With harmonic transition-state theory on optB88-vdW//rev-vdW-DF2, we obtain for the reaction HCOOH* → HCO* + OH* on Ru(10-15) precovered with 0.6 cymene per nm² (1.69 nm² cell, cymene: p-cymene) (remark: the same calculation in rev-vdW-DF2 missed its lab check on clean surfaces' barriers; the search may have missed a lower arrangement of the layer; any barrier to entering the layer is left out) a base-10 logarithm of the reaction probability per incident gas molecule at 300 °C, if not blocked by the layer of 0.0. Calculations on the surface reaction N2(ads) → 2 N(ads) on N-precovered tetragonal MoSi2(112) (Si termination, 9.7 N/nm²) (in-plane cell area 1.24 nm²) with harmonic transition-state theory on rev-vdW-DF2 (remark: this method missed its lab check on clean surfaces' barriers; the layer has a lower arrangement that the search missed; the surface itself rearranges; may include a further rebuilding of the surface) yield a base-10 logarithm of the reaction probability per incident gas molecule at 300 °C, if not blocked by the layer of -10.1. Calculations on the elementary step AlH2(N(CH3)2)* → AlH(N(CH3)2)* + H* over the Al/Ir-terminated IrAl(110) slab with harmonic transition-state theory on optB88-vdW//rev-vdW-DF2 (remark: the same calculation in rev-vdW-DF2 missed its lab check on barriers) yield a log10 of the reactive sticking probability at 300 °C of 0.0. Calculations on Mo(C6H6)(CO)3(ads) → Mo(CO)3(ads) + C6H6(ads) on O-covered Mo(110), initial O coverage 11.4 atoms nm⁻² (in-plane cell area 1.75 nm²) with harmonic transition-state theory on rev-vdW-DF2 (remark: this method missed its lab check on clean surfaces' barriers; the layer has a lower arrangement that the search missed; the surface itself rearranges; the layer rearranges into a higher form than its reference, and a lower one may exist; only an estimate, as no saddle converged) yield a base-10 logarithm of the reaction probability per incident gas molecule at 300 °C, if not blocked by the layer of -12.9. With harmonic transition-state theory on RPBE//rev-vdW-DF2, we obtain for the loss of one H atom from adsorbed CH3OH to the Rh(111) surface, leaving CH2OH* and H*, at a CO precoverage of 6.0 per nm² (in-plane cell area 1.01 nm²) (remark: any barrier to entering the layer is left out) a base-10 logarithm of the reaction probability per incident gas molecule at 300 °C, if not blocked by the layer of -9.3. Calculations on the reaction Al(C2H5)3* → Al(C2H5)2* + C2H5* on Al/Ni-terminated NiAl(110) precovered with 3.0 (Cp) per nm² (1.64 nm² cell) with harmonic transition-state theory on RPBE//rev-vdW-DF2 (remark: may be too fast, as any rise to the separated fragments isn't counted) yield a base-10 logarithm of the reaction probability per incident gas molecule at 300 °C, if not blocked by the layer of -29.8. With harmonic transition-state theory on RPBE//rev-vdW-DF2, we obtain for *HCOOH → *COOH + *H on Ir(111) predosed with fluorine to 11.6 atoms nm⁻² (in-plane cell area 1.03 nm²) (remark: any barrier to entering the layer is left out) a base-10 logarithm of the reaction probability per incident gas molecule at 300 °C, if not blocked by the layer of -6.3. Calculations on the reaction AlH3(N(CH3)3)* → AlH3* + N(CH3)3* on Al-terminated θ-CuAl2(001) precovered with 21.9 Cu per nm² (in-plane cell area 1.46 nm²) with harmonic transition-state theory on RPBE//rev-vdW-DF2 (remark: the layer has a lower arrangement that the search missed; the barrier may be far too high, as the path may not begin at the reactant's lowest pose; the surface itself rearranges; counts from the reactant's rearranged layer; the top may be too high, as its layer is in a higher form than the reactant's; the layer is metastable; may be too fast, as any rise to the separated fragments isn't counted) yield a log10 of the reactive sticking probability at 300 °C of -4.6. Calculations on the reaction TiBr4* → TiBr3* + Br* on Si-terminated C54-TiSi2(111) precovered with 8.8 Br per nm² (in-plane cell area 1.36 nm²) with harmonic transition-state theory on r²SCAN+rVV10//rev-vdW-DF2 (remark: the same calculation in rev-vdW-DF2 missed its lab check on clean surfaces' barriers; the layer has a lower arrangement that the search missed; the barrier may be too high, as the path starts above the reactants' lowest state; the surface itself rearranges; the layer rearranges into a higher form than its reference, and a lower one may exist; the search may have missed a lower arrangement of the layer; may include a further rebuilding of the surface; the layer is metastable; DFT didn't follow the whole path; may be too fast, as any rise to the separated fragments isn't counted) yield a base-10 logarithm of the reaction probability per incident gas molecule at 300 °C, if not blocked by the layer of -25.5. With harmonic transition-state theory on r²SCAN+rVV10//rev-vdW-DF2, we obtain for the dissociation of SiI4* into SiI3* and I* on the Si-terminated TiSi(210) surface (lattice parameters b < c < a) (remark: the same calculation in rev-vdW-DF2 missed its lab check on barriers; it probably has a faster way to split) a log10 of the reactive sticking probability at 300 °C of 0.0. With harmonic transition-state theory on RPBE//rev-vdW-DF2, we obtain for the reaction Co(iPr-amd)2* → Co(CH3CH(CH3)NC(CH2)NCH(CH3)CH3)(iPr-amd)* + H* on Si-terminated CoSi2(111) precovered with 5.4 Cl per nm² (1.49 nm² cell, iPr-amd: N,N'-diisopropylacetamidinate) (remark: may be too fast, as any rise to the separated fragments isn't counted; may be bound too weakly, as this method favours another spin) a base-10 logarithm of the reaction probability per incident gas molecule at 300 °C, if not blocked by the layer of -20.7. Calculations on the reaction CO2* → CO* + O* on Si-terminated TaSi2(10-12) with harmonic transition-state theory on optB88-vdW//rev-vdW-DF2 (remark: the same calculation in rev-vdW-DF2 missed its lab check on barriers) yield a log10 of the reactive sticking probability at 300 °C of -0.3. Calculations on the reaction Ni(CH2CHCH2)(Cp)* → Ni(cyclo[CCHCHCHCH])(CH2CHCH2)* + H* on Si-terminated NiSi2(111) precovered with 5.2 I per nm² (in-plane cell area 1.15 nm²) with harmonic transition-state theory on RPBE//rev-vdW-DF2 (remark: the surface itself rearranges; DFT didn't follow the whole path; may be too fast, as any rise to the separated fragments isn't counted) yield a base-10 logarithm of the reaction probability per incident gas molecule at 300 °C, if not blocked by the layer of -37.6. With harmonic transition-state theory on optB88-vdW//rev-vdW-DF2, we obtain for the bond-breaking step that turns adsorbed N2H4 into adsorbed NH2NH plus hydrogen adatom on Hf/N-terminated HfN(100) (remark: the same calculation in rev-vdW-DF2 missed its lab check on barriers; the barrier may be too low, as DFT didn't follow the whole path) a log10 of the reactive sticking probability at 300 °C of 0.0.